First-principles data

When AuAgSr2O4 [C2/m] is calculated with SevenNet-l3i5 (machine-learned potential), the formation energy is -1.5 eV/atom.

We ran GGA-PBEsol on Ni2YGe2 [P4/nmm] (on the lattice of YPt2Ge2) and found that its density of states within about 0.2 eV of the Fermi level is 0.674 states/eV per atom.